{"compound": "In2AlP2As", "space_group": "P3m1", "system": "-0.5% biaxial strain in the (0001) plane", "method": "GFN1-xTB (tight binding)", "average volume per atom [Å³/atom]": 24.4}